Calculations on vanadium on the silicon site adjacent to boron on the carbon site in 4H-SiC (4H polytype, charge 0, on the C site with 4 Si at 1.89 Å and the Si site with 4 C at 1.88 to 1.89 Å, atom: C with 3 Si at 1.88 to 1.89 Å and 1 V at 1.94 Å, 1.9 Å from the defect) with PBEsol ΔSCF on r²SCAN geometries (remark: such values missed their lab check) yield a C 1s XPS chemical shift vs. the equivalent site in the defect-free crystal of -0.20 eV and a C 1s binding energy minus its site-averaged value in the defect-free lattice of -0.22 eV.

With HSE06 ΔSCF on r²SCAN+rVV10 geometries, we obtain for a C atom (in C9H24N3Zr; bonded to 3 H and N; 3.9 Å above the adsorbate-free surface's top heavy atom; one of 2 alike) of the adsorbed product of the step O-H* + Zr(NEtMe)4 → O-Zr(NEtMe)3* + HNEtMe on α-cristobalite SiO$_2$(101) with 4.9 Q³ silanols/nm² (adsorbed at an areal density of 0.61/nm²) (remark: not checked against measurements; the product may have lower forms) a C 1s core-level binding-energy shift relative to C bonded to 3 H and N in gaseous Zr(NEtMe)4, averaged over 4 such atoms of -0.13 eV.

Calculations on a C atom (in C7H10NZr; bonded to 2 H, N and Zr) of the adsorbed product of the step O-Zr(C5H5)(NMe2)2* → O-Zr(C5H5)(NMeCH2)* + HNMe2 (earlier: ZrCp(NMe2)3 binds at O-H and loses NMe2 as HNMe2) on hydroxylated (-111) face of monoclinic-phase ZrO$_2$ bearing 4.5 bridging OH groups per square nanometer (adsorbed at an areal density of 0.75/nm²) with PBEsol ΔSCF on r²SCAN+rVV10 geometries (remark: not checked against measurements; the product may have lower forms) yield a shift in C 1s binding energy from that of C bonded to 3 H and N in tris(dimethylamido)cyclopentadienylzirconium vapour of -2.65 eV.

With PBEsol ΔSCF on r²SCAN+rVV10 geometries, we obtain for a C atom (in a molecule with no bond to the surface; bonded to 3 H and C) of intact adsorbed SiMe3(OEt) on Ru(0001) slab with an ordered (2×2) overlayer of O adatoms in threefold hcp positions (¼ monolayer) (adsorbed at an areal density of 0.99/nm²) (remark: not checked against measurements) a core-level C 1s binding-energy shift (relative to C bonded to 3 H and C in gaseous SiMe3(OEt), after adding the adsorbate-free surface's work function) of -0.95 eV.